Simulation summary

| Formula | Method | Remark | Distance to the nearest F atom (at the easiest hop's saddle) [Å] | Height above the clean surface's outermost atom (at the easiest hop's saddle) [Å] | Bader charge (at the easiest hop's saddle) [e] | Magnitude of its Hirshfeld spin moment (at the easiest hop's saddle) [μB] |
|---|---|---|---|---|---|---|
| isolated Al adatom on TiN(111) with F adsorbed at full coverage on the would-be N sites of the next layer | r²SCAN+rVV10 | an idealized termination | 1.89 | 1.84 | 1.00 | 0.00 |